First-principles data

With HSE06 hybrid DFT, we obtain for the (111) surface of Hf2Rh6C [Fm-3m] (18.3 Å film) an electron work function of 5.12 eV.

Calculations on a thin film exposing the (110) face of Rb3Bi (about 10 Å thick, with K for the outermost Rb) with vdW-DF3-opt1 (remark: doubtful) yield an electron work function of 2.95 eV.

Calculations on the (001) surface of Rh4Co [C2/m] (16.8 Å film) with SOGGA yield an electron work function of 4.94 eV.

Calculations on the (101) surface of CoGe2 [I4/mcm] (5.6 Å film) with r2SCAN meta-GGA yield an electron work function of 4.68 eV.

Calculations on the (100) surface of TiCoGe [Pnma] (12.3 Å film) with r2SCAN+rVV10 yield an electron work function of 2.92 eV.

With HSE06 hybrid DFT, we obtain for the (110) surface plane of tetragonal MnFe3PtNi3 [P4mm] (9.2 Å film) an electron work function of 4.44 eV.

With r2SCAN meta-GGA, we obtain for a thin film exposing the (001) face of CaMgS2 (about 8 Å thick (on the ordered crystal's own axes), with Cu for the outermost Mg) an electron work function of 4.85 eV.

With HISS, we obtain for the (10-10) surface plane of hexagonal Cu3Sn [P63/mmc] (4.8 Å film) an electron work function of 4.44 eV.

Calculations on the (100) surface plane of tetragonal CaRu2GeAs [I4mm] (8.4 Å film) with DFT-LDA yield an electron work function of 4.47 eV.

With r2SCAN meta-GGA, we obtain for the (100) surface plane of tetragonal YSc2Sb3 [I4/mmm] (8.4 Å film) an electron work function of 4.09 eV.

Calculations on the (100) surface plane of monoclinic Rh4NiZn [C2/m] (13.0 Å film) with DFT-LDA yield an electron work function of 5.39 eV.

Calculations on the (110) surface plane of tetragonal TiNiAl2 [P4/mmm] (4.0 Å film) with GGA-PBEsol yield an electron work function of 4.36 eV.

With HSE06 hybrid DFT, we obtain for a thin film exposing the (110) face of Co5Pt4 (about 11 Å thick ({100} on the underlying cubic axes)) an electron work function of 4.87 eV.

With r2SCAN meta-GGA, we obtain for the (110) surface plane of tetragonal HfPd4Zn5 [P4/mmm] (8.7 Å film) an electron work function of 4.54 eV.

Calculations on the neutral point defect V_{S} (next to 3 Zn) in a sheet of ZnIn2S4 (zinc thioindate) (28-atom cell) with HSE06+D3(BJ) (remark: doubtful) yield an electron work function of 4.56 eV.

With HSE06 hybrid DFT, we obtain for a thin film exposing the (010) face of HfZr3Nb (about 14 Å thick (on the ordered crystal's own axes), with Sc for the outermost Zr) an electron work function of 3.73 eV.

Calculations on the (110) surface of MgAu2Sn [Fm-3m] (7.1 Å film) with r2SCAN+SOC yield an electron work function of 4.43 eV.

Calculations on the (11-20) surface plane of rhombohedral LaAg2Zn [R-3m] (4.6 Å film) with r2SCAN+SOC yield an electron work function of 3.63 eV.

Calculations on a thin film exposing the (110) face of Co3Pt2Al (about 8 Å thick ({110} on the underlying tetragonal axes), with Mn for the outermost Al) with r2SCAN meta-GGA yield an electron work function of 4.77 eV.

With BEEF-vdW, we obtain for the (101) surface of Ba9Ga4 [I4/m] (10.4 Å film) an electron work function of 2.49 eV.

With r2SCAN+SOC, we obtain for the (100) surface plane of monoclinic Ti2Te3 [C2/m] (12.0 Å film) an electron work function of 4.44 eV.

Calculations on the (100) surface plane of tetragonal Ta4NbGe3 [I4/mcm] (10.1 Å film) with GGA-PBEsol yield an electron work function of 4.56 eV.

Calculations on the (100) surface plane of tetragonal SrAgGe3 [I4mm] (6.8 Å film) with GGA-PBEsol yield an electron work function of 3.90 eV.

With r2SCAN-L, we obtain for a (11-20) film of Co2NiSi3 (about 8 Å thick ({110} on the underlying cubic axes), with Mn for the outermost Co) an electron work function of 4.71 eV.

Calculations on a thin film exposing the (100) face of ScNiSn (about 10 Å thick) with GGA-PBEsol yield an electron work function of 4.32 eV.

Calculations on the (11-20) surface of Ti2PtNiAl2 [P-6m2] (8.7 Å film) with r2SCAN meta-GGA yield an electron work function of 4.77 eV.

With TM, we obtain for the (10-11) surface plane of rhombohedral Co2PdNi2 [R-3m] (4.4 Å film) an electron work function of 4.67 eV.

Calculations on a thin film exposing the (110) face of Sr2PdCuAs4 (about 8 Å thick (on the ordered crystal's own axes), with Co for the outermost Pd) with BEEF-vdW yield an electron work function of 3.94 eV.

Calculations on the (100) surface of Ti3GaC [P4/mbm] (11.6 Å film) with mBEEF yield an electron work function of 2.72 eV.

With GGA-PBEsol, we obtain for the (010) surface of Sc6Zn5Si [Cmmm] (7.0 Å film) an electron work function of 3.99 eV.

Calculations on the (100) surface plane of tetragonal ThRuSi3 [I4mm] (8.4 Å film) with HSE06 hybrid DFT yield an electron work function of 3.99 eV.

With DFT-LDA, we obtain for the (110) surface plane of tetragonal AuAgIn [I4mm] (4.5 Å film) an electron work function of 4.43 eV.